First-principles data

ZnGa4As4S [R3m], (11-20) surface, 7.9 Å film by HISS+SOC (remark: doubtful: it includes the strain energy of another functional's geometry) => surface energy γ 0.70 J m-2
CaZn2Si2 [I4/mmm], (100) surface, 8.3 Å film by DFT-LDA (remark: doubtful: it includes the strain energy of another functional's geometry) => surface energy γ 1.03 J m-2
hexagonal Ni3In, (10-10) slab, film 4.6 angstroms in thickness by hybrid DFT (HSE06) (remark: doubtful: it includes the strain energy of another functional's geometry) => surface energy γ 1.09 J m-2
tetragonal In2AlTe4 [I-42m, No. 121], (101) slab, film 17.0 angstroms in thickness by hybrid DFT (HSE06) (remark: doubtful: it includes the strain energy of another functional's geometry) => surface energy γ 0.21 J m-2
tetragonal Nb4Ru5Zn [P4/mmm, No. 123], (110) slab, film 8.9 angstroms in thickness by MACE-MPA-0 (machine-learned potential) => surface energy γ 1.82 J m-2
cubic CaF2 [Fm-3m, No. 225], (311) slab, film 11.5 angstroms in thickness by DFT (r2SCAN) => surface energy γ 1.13 J m-2; vs lab value: CaF2 (Fm-3m): surface energy 0.45 J/m² (experimental)
trigonal Ni2Ga2Al [P-3m1, No. 164], (11-20) slab, film 8.0 angstroms in thickness by DFT-LDA (remark: doubtful: it includes the strain energy of another functional's geometry) => surface energy γ 1.73 J m-2
rhombohedral Ga4AlP5 [R3m, No. 160], (11-20) slab, film 7.7 angstroms in thickness by AM05 (remark: doubtful: it includes the strain energy of another functional's geometry) => surface energy γ 0.84 J m-2
hexagonal V4AuCuC2 [P-6m2, No. 187], (11-20) slab, film 5.8 angstroms in thickness by DFT (PBEsol) => surface energy γ 2.83 J m-2
orthorhombic HfZr4CN4 [Imm2, No. 44], (010) slab, film 6.8 angstroms in thickness by DFT (PBEsol) => surface energy γ 1.64 J m-2
orthorhombic In2AlAs3 [C222_1, No. 20], (110) slab, film 11.3 angstroms in thickness by DFT (r2SCAN) (remark: doubtful: it includes the strain energy of another functional's geometry) => surface energy γ 0.94 J m-2
LaRuIn [P-62m], (10-10) surface, 19.3 Å film by DFT (PBEsol) => surface energy γ 1.09 J m-2
TlSe-type InGaSe2, (100) slab, film 12.2 angstroms in thickness by HISS (remark: doubtful: it includes the strain energy of another functional's geometry) => surface energy γ 0.13 J m-2
tetragonal Ti2RuSi2 [P4/mbm, No. 127], (100) slab, film 6.1 angstroms in thickness by DFT (r2SCAN) => surface energy γ 2.40 J m-2
tetragonal Pt4PdNi5 [P4/mmm, No. 123], (110) slab, film 7.6 angstroms in thickness by DFT (PBEsol) => surface energy γ 2.36 J m-2
monoclinic La2Fe2Al2C [C2/m, No. 12], (010) slab, film 10.5 angstroms in thickness by hybrid DFT (HSE06) (remark: doubtful: it includes the strain energy of another functional's geometry) => surface energy γ 1.65 J m-2
AlB2 [P6/mmm], (11-20) surface, 4.5 Å film by hybrid DFT (HSE06) (remark: doubtful: it includes the strain energy of another functional's geometry) => surface energy γ 2.47 J m-2
monoclinic Pt2AuAg8 [C2/m, No. 12], (001) slab, film 6.1 angstroms in thickness by hybrid DFT (HSE06) (remark: doubtful: it includes the strain energy of another functional's geometry) => surface energy γ 1.30 J m-2
Si4C3Ge [Pmc21], (110) surface, 8.6 Å film by DFT-LDA (remark: doubtful: it includes the strain energy of another functional's geometry) => surface energy γ 1.68 J m-2
monoclinic Au7Ag5 [C2/m, No. 12], (010) slab, film 13.0 angstroms in thickness by BEEF-vdW (remark: doubtful: it includes the strain energy of another functional's geometry) => surface energy γ 0.89 J m-2
Heusler HfNi2Al [Fm-3m, No. 225], (110) slab, film 8.5 angstroms in thickness by TM (remark: doubtful: it includes the strain energy of another functional's geometry) => surface energy γ 2.21 J m-2
LaCuZnGa2 [I-4m2], (100) surface, 8.5 Å film by PET-MAD-S 1.6 (machine-learned potential) => surface energy γ 1.27 J m-2
tetragonal Ti2PdNi2 [P4/mbm, No. 127], (100) slab, film 13.5 angstroms in thickness by TM (remark: doubtful: it includes the strain energy of another functional's geometry) => surface energy γ 2.67 J m-2
orthorhombic Be2CdSe3 [Fdd2, No. 43], (010) slab, film 17.4 angstroms in thickness by hybrid DFT (HSE06) => surface energy γ 0.35 J m-2